According to DFT (r2SCAN), the (10-11) surface plane of SrSn2Bi (R-3m, rhombohedral) has a vacuum work function of 3.2 eV.

According to DFT (r2SCAN), the (100) surface of CaIr2SiAs (P4/nmm) has a vacuum work function of 4.1 eV.